DFT results

formula, symmetry, case, method, net p spin on the atom (in its PAW sphere) [electrons]
bixbyite In2O3, Ia-3, "Sc_In defect, charge +1, spin 1/2, on the In site with 6 O at a mean 2.19 Å, about C1 symmetry, nucleus: O with 3 In at 2.10 to 2.28 Å and 1 Sc at 2.17 Å, 2.67 Å from the atom with the most spin", HSE06, 0.108
monoclinic Ga2O3, -, "Cu_Ga defect, charge -1, spin 1/2, on the Ga site with 6 O at a mean 2.00 Å, about C1 symmetry, nucleus: O with 3 Ga at 1.85 to 2.07 Å and 1 Cu at 1.99 Å, 1.99 Å from the atom with the most spin", HSE06, 0.053